Simulation summary

DFT-r2SCAN gives Ge3N4 (P31c) a magnetization M of 0.00 μB/atom.
rev-vdW-DF2 predicts that monoclinic tungsten dioxide has a magnetization M of 0.00 μB/atom.
DFT-HSE06 gives cobalt(II) fluoride (Fm-3m, cubic) a magnetization M of 0.00 μB/atom.
DFT-r2SCAN predicts that W3Ta5Li5O24 (R3, rhombohedral) has a magnetization M of 0.00 μB/atom.
DFT-r2SCAN predicts that AlK2Si (P4/nmm, tetragonal) has a magnetization M of 0.00 μB/atom.
DFT-PBE predicts that NaGeP (R3m, rhombohedral) has a magnetization M of 0.00 μB/atom.
DFT-r2SCAN predicts that CuPd2Rb3Te2 (C2/m, monoclinic) has a magnetization M of 0.00 μB/atom.
vdW-DF-cx predicts that InK2Br3 (Immm, orthorhombic) has a magnetization M of 0.00 μB/atom.
r²SCAN+D4 predicts that ZnGaSe2 (P3m1) has a magnetization M of 0.00 μB/atom.
DFT-r2SCAN gives Mg4LiSb3 (R-3m, rhombohedral) a magnetization M of 0.00 μB/atom.
DFT-PBEsol gives In5AgNa (P4/mmm, tetragonal) a magnetization M of 0.00 μB/atom.
DFT-r2SCAN gives Sr2InTaO6 (P21/c) a magnetization M of 0.00 μB/atom.
DFT-r2SCAN gives AlMg (Pm-3m, cubic) a magnetization M of 0.00 μB/atom.
r²SCAN+D4 predicts that ScCO3(OH) (C2/m) has a magnetization M of 0.00 μB/atom.
r²SCAN+rVV10 predicts that antimony trifluoride (Ama2, orthorhombic) has a magnetization M of 0.00 μB/atom.
DFT-r2SCAN gives cesium hexafluorotantalate (Ia-3, cubic) a magnetization M of 0.00 μB/atom.